First-principles data

compound; symmetry; method; remark; top zone-centre optical mode [cm-1]
Ba2AlBi5; I4mm, No. 107; r2SCAN meta-GGA; without LO-TO splitting; 174